DFT results

DD-RSH-CAM gives interstitial Ti in alpha-Ga2O3 [R-3c] a nearest-neighbour Ti–O distance, charge state +3 of 1.99 Å, a nearest-neighbour Ti–O distance, charge state +2 of 2.01 Å and a nearest-neighbour Ti–O distance, charge state +1 of 2.06 Å.
r2SCAN+rVV10 gives the etch step (*Ge)(*Si)SiCl2 + Cl(g) → (*Si)SiCl3 + *Ge• (Cl• breaking the Si-Ge back bond, from the Si side; once the site has reacted with 1 Cl2; Ge in place of one of the site's Si neighbours) on Si(100)-(2×1):Cl with one Cl on each dimer atom (surface unit cell of 1.18 nm²) (remark: includes the strain of a crowded layer) a ZPE correction to E_a (from the adsorbed state) of 0.00 eV.